Computed values

RuAl(110) (clean surface), surface Ru atom (bonded to 6 Al and 4 Ru, and to C of the adsorbate; 0.1 Å above the adsorbate-free surface's top heavy atom; one of 2 alike) beside intact adsorbed CF, coverage 1.00 per nm² by r2SCAN ΔSCF on r2SCAN+rVV10 geometries (remark: its lab check passed, but had no case like this; at best metastable, as a reacted form is lower) -> Ru 3d5/2 binding energy shift relative to the substrate peak 0.46 eV, Ru 3d5/2 XPS shift due to initial-state effects, measured from the substrate's own peak 0.43 eV, final-state contribution to the Ru 3d5/2 core-level shift relative to the substrate peak 0.03 eV